Computed values

At the PBEsol level, NbV2C2 [No. 166] (remark: without LO-TO splitting) shows a highest optical phonon frequency at Γ of 645 cm-1.
At the rVV10 level, HfVS2Se2 [No. 12] (remark: without LO-TO splitting) shows a highest optical phonon frequency at Γ of 320 cm-1.
According to MACE-MPA-0 (machine-learned potential), Nb2Sn [I4/mmm] (remark: without LO-TO splitting) has a highest optical phonon frequency at Γ of 192 cm-1.
According to rVV10, InSbSe [No. 6] (remark: without LO-TO splitting) has a highest optical phonon frequency at Γ of 197 cm-1.
According to Stillinger-Weber (force field), Cd3Zn2SeTe4 [Imm2] (remark: without LO-TO splitting) has a highest optical phonon frequency at Γ of 287 cm-1.
At the PET-MAD-S 1.6 (machine-learned potential) level, Mg2PdAl [P63/mmc] (remark: without LO-TO splitting) shows a highest optical phonon frequency at Γ of 324 cm-1.
At the rVV10 level, ordered ReS0.5Te1.5 [No. 2] (remark: without LO-TO splitting) shows a highest optical phonon frequency at Γ of 397 cm-1.
According to PET-OMat-S (machine-learned potential), Fe3Ni4 [No. 71] (remark: without LO-TO splitting) has a highest optical phonon frequency at Γ of 277 cm-1.
At the PBEsol level, HfNb2WN4 [P-6m2] (remark: without LO-TO splitting) shows a highest optical phonon frequency at Γ of 654 cm-1.
At the MACE-MPA-0 (machine-learned potential) level, ScTiCu4Al2 [No. 141] (remark: without LO-TO splitting) shows a highest optical phonon frequency at Γ of 304 cm-1.
At the PET-OMat-S (machine-learned potential) level, FePd5 [No. 65] (remark: without LO-TO splitting) shows a highest optical phonon frequency at Γ of 208 cm-1.
At the PBEsol level, B5N4P [No. 82] (remark: without LO-TO splitting) shows a highest optical phonon frequency at Γ of 1053 cm-1.
At the PET-OMat-S (machine-learned potential) level, WAs2 [No. 36] (remark: without LO-TO splitting) shows a highest optical phonon frequency at Γ of 279 cm-1.
According to PBEsol, Ni2AuIn [No. 119] (remark: without LO-TO splitting) has a highest optical phonon frequency at Γ of 207 cm-1.
According to PET-OMat-S (machine-learned potential), BeZn4S3Te2 [R3m] (remark: without LO-TO splitting) has a highest optical phonon frequency at Γ of 493 cm-1.
At the MACE-MPA-0 (machine-learned potential) level, NiAg2Cu4 [No. 160] (remark: without LO-TO splitting) shows a highest optical phonon frequency at Γ of 239 cm-1.
According to PBEsol, BaSrMgAs2 [No. 36] (remark: without LO-TO splitting) has a highest optical phonon frequency at Γ of 271 cm-1.
According to PBEsol, FeCo4Pt5 [No. 47] (remark: without LO-TO splitting) has a highest optical phonon frequency at Γ of 242 cm-1.
At the PBEsol level, TiRuRhZn [P4mm] (remark: without LO-TO splitting) shows a highest optical phonon frequency at Γ of 289 cm-1.
According to EAM (force field), Ta5Mo3 [P4/mmm] (remark: without LO-TO splitting) has a highest optical phonon frequency at Γ of 206 cm-1.
At the PET-OMAD-S (machine-learned potential) level, Zr4BTe4 [No. 12] (remark: without LO-TO splitting) shows a highest optical phonon frequency at Γ of 567 cm-1.
According to MACE-MPA-0 (machine-learned potential), ordered YCuGe0.5Sn0.5 [No. 156] (remark: without LO-TO splitting) has a highest optical phonon frequency at Γ of 198 cm-1.
According to SevenNet-0 (machine-learned potential), La2Co2Ge2N [No. 12] (remark: without LO-TO splitting) has a highest optical phonon frequency at Γ of 670 cm-1.
At the PBEsol level, TiTaIr2 [P4/mmm] (remark: without LO-TO splitting) shows a highest optical phonon frequency at Γ of 290 cm-1.